Simulation summary

| Crystal | Space group | System | Theory | Result |
|---|---|---|---|---|
| LiNiSi₂O₆ clinopyroxene | P2₁/c, monoclinic | - | r²SCAN+U | shear modulus 55 GPa; Young's modulus 138 GPa |
| cubic Cs₃BiO₃ | P2₁3, cubic | - | HSE | calculated band gap 4.17 eV |
| hexagonal Ta₂C | P6₃/mmc, hexagonal | (10-13) slab | r²SCAN | surface energy 2.85 J/m2 |
| bcc Mo | - | - | a learned potential, on slabs that it relaxed and DFT didn't | mean surface energy of the equilibrium shape, from slabs that a learned potential relaxed and DFT didn't 3.57 J/m²; share of the equilibrium shape on its main form of face, from slabs that a learned potential relaxed and DFT didn't 45 %; flatness of the equilibrium shape, from slabs that a learned potential relaxed and DFT didn't 1; elongation of the equilibrium shape, from slabs that a learned potential relaxed and DFT didn't 1; sphericity of the equilibrium shape, from slabs that a learned potential relaxed and DFT didn't 0.97 |